Calculated properties

According to HSE06, Mn substituting for Nb in A15 Nb3Te (sublattice concentration 1/24) has a net spin magnetization integrated over the cell of 3.331 μ_B and a maximum spin magnetic moment on a single atom of 3.980 μ_B.